At the RPA@r2SCAN level, Sc2RuCo (P4/mmm) shows an energy of formation of -0.4 eV per atom. At the LDA level, rhombohedral BaBiO3 (R-3) shows an energy of formation of -2.2 eV per atom. According to r2SCAN-L, KRbMgZn2Se4 (Cm) has an energy of formation of -1.1 eV per atom. At the r2SCAN+rVV10 level, CuInGe2O6 (R3) shows an energy of formation of -1.5 eV per atom. According to LDA, Ba6S5 (C2/m) (remark: doubtful: it includes the strain energy of another functional's geometry) has an energy of formation of -2.0 eV per atom. At the PET-OMAD-S+D3(BJ) (machine-learned potential) level, Li2AgAuZrS4 (I222) shows an energy of formation of -1.0 eV per atom. According to LDA, HfCl2IBr (Pc) (remark: doubtful: it includes the strain energy of another functional's geometry) has an energy of formation of -1.8 eV per atom. At the PBEsol+D3(BJ) level, KRb3Sr4Bi4 (I4mm) (remark: doubtful: it includes the strain energy of another functional's geometry) shows an energy of formation of -0.7 eV per atom. At the LDA level, CrCu3As2 (P-4m2) (remark: doubtful) shows an energy of formation of 0.0 eV per atom. At the r2SCAN+D4 level, Ga4NAs3 (Cm) shows an energy of formation of -0.3 eV per atom. According to GAM, Ti2NbIr (Ama2) has an energy of formation of -0.4 eV per atom. According to SevenNet-l3i5 (machine-learned potential), In2GaAl3N6 (P31m) has an energy of formation of -0.7 eV per atom. According to PET-OMat-S (machine-learned potential), Na2CuPS4 (I-42m) has an energy of formation of -0.6 eV per atom. At the r2SCAN level, In4N3As (Pmm2) shows an energy of formation of 0.0 eV per atom. According to MACE-MPA-0 (machine-learned potential), HfV3C2N2 (P3m1) has an energy of formation of -0.6 eV per atom. According to PET-OMAD-S (machine-learned potential), Cd3In2GaP3Se3 (Cm) has an energy of formation of -0.4 eV per atom. According to HSE06, SnGe4 (R3m) (remark: doubtful: it includes the strain energy of another functional's geometry) has an energy of formation of 0.0 eV per atom. According to PET-OMAD-S (machine-learned potential), Ti2GeSi3 (P4/mmm) has an energy of formation of -0.4 eV per atom. At the WC level, Ca3Ag2Zn (Cmmm) shows an energy of formation of -0.3 eV per atom. According to LDA, In2Al2PSb3 (Pmm2) has an energy of formation of -0.2 eV per atom. At the LDA level, Ca5P8 (C2/m) shows an energy of formation of -1.0 eV per atom. According to MACE-MPA-0 (machine-learned potential), Zr2TaRu6In3 (Cmmm) has an energy of formation of -0.3 eV per atom. At the HSE06 level, BiGaS3 (P21/m) (remark: doubtful: it includes the strain energy of another functional's geometry) shows an energy of formation of -0.5 eV per atom. At the r2SCAN level, Nb8Ga (Fmmm) shows an energy of formation of -0.1 eV per atom. At the optB88-vdW level, Pb4Se3Te (Cmmm) (remark: doubtful: it includes the strain energy of another functional's geometry) shows an energy of formation of -0.5 eV per atom. At the BLYP level, LaRu2GeP (I4mm) (remark: doubtful: it includes the strain energy of another functional's geometry) shows an energy of formation of -0.8 eV per atom. According to LDA, Pd3AuInSn (P3m1) (remark: doubtful: it includes the strain energy of another functional's geometry) has an energy of formation of -0.5 eV per atom. At the PET-OMat-S (machine-learned potential) level, La2CuAsS5 (Ima2) shows an energy of formation of -1.3 eV per atom. According to r2SCAN, Ru3Sb2 (P-3m1) has an energy of formation of 0.1 eV per atom. According to HSE06, SrZrAu2 (P4/mmm) has an energy of formation of -0.5 eV per atom. According to r2SCAN, Pt2AuCu2 (C2/m) has an energy of formation of -0.1 eV per atom. At the MS-PBEl level, CsNaLa2O4 (P-6m2) shows an energy of formation of -2.6 eV per atom.